Simulation summary

PBE run on ordered Sn0.5Ge0.5Si2N4 (Pm), +0.5% biaxial strain in the (001) plane finished: E_strain = 0.599 meV atom⁻¹, half-trace of the in-plane stress tensor (compression negative) = 1.697 GPa
CHGNet 0.3.0 (machine-learned potential) run on Ca3Hf3Cd2C2 (P-4m2), +3% biaxial strain in the (001) plane finished: E_strain = 14.35 meV atom⁻¹, half-trace of the in-plane stress tensor (compression negative) = 3.442 GPa
GFN1-xTB (tight binding) run on ordered W0.5Mo0.5SSe (P3m1), +4.5% biaxial strain in the (0001) plane, other dimensions held finished: E_strain = 41.82 meV atom⁻¹, half-trace of the in-plane stress tensor (compression negative) = 7.554 GPa
SevenNet-l3i5 (machine-learned potential) run on ordered K0.5Li0.5HO (Pm), -3% biaxial strain in the (100) plane finished: E_strain = 3.493 meV atom⁻¹, half-trace of the in-plane stress tensor (compression negative) = -1.520 GPa
PBE+D3(BJ) run on chalcopyrite CuInSe2 (I-42d), -2% uniaxial strain along [001] finished: E_strain = 0.886 meV atom⁻¹, uniaxial stress (tension positive) = -0.639 GPa
PBEsol run on MgCdGa4O8 (F-43m), -1% uniaxial strain along [110] finished: E_strain = 0.677 meV atom⁻¹, uniaxial stress (tension positive) = -1.829 GPa
MACE-MPA-0+D3(BJ) (machine-learned potential) run on MnZn4S5 (P3m1), -2.4% biaxial strain in the (11-20) plane, other dimensions held finished: E_strain = 12.67 meV atom⁻¹, half-trace of the in-plane stress tensor (compression negative) = -4.519 GPa
rVV10 run on litharge-type SnO, +2% biaxial strain in the (001) plane finished: E_strain = 6.840 meV atom⁻¹, half-trace of the in-plane stress tensor (compression negative) = 2.847 GPa
Stillinger-Weber (force field) run on Cd7S3Se2Te2 (Imm2), +1% biaxial strain in the (010) plane finished: E_strain = 1.779 meV atom⁻¹, half-trace of the in-plane stress tensor (compression negative) = 1.010 GPa
MACE-MPA-0 (machine-learned potential) run on AgCrS2 (C2/m), -2.4% biaxial strain in the (001) plane (remark: doubtful) finished: E_strain = 9.599 meV atom⁻¹, half-trace of the in-plane stress tensor (compression negative) = -3.076 GPa
SevenNet-l3i5 (machine-learned potential) run on ScIn2GaO6 (R3), +1.5% biaxial strain in the (10-10) plane finished: E_strain = 4.078 meV atom⁻¹, half-trace of the in-plane stress tensor (compression negative) = 3.557 GPa
PBE run on ordered RuGe0.25Si0.75 (R3), +4.5% biaxial strain in the (11-20) plane, other dimensions held finished: E_strain = 68.76 meV atom⁻¹, half-trace of the in-plane stress tensor (compression negative) = 16.13 GPa